Calculated properties

compound  space group  theory  result
La4BiAuO4  Cmmm, #65  PBE  heat of formation -2.66 eV atom⁻¹
BaMn2O2(AsO4)  I4mm, #107  r²SCAN  density 5.80 g cm⁻³; energy above the convex hull of competing phases 206 meV atom⁻¹; cohesive energy 4.84 eV atom⁻¹; DOS(EF) 0.07 per eV per atom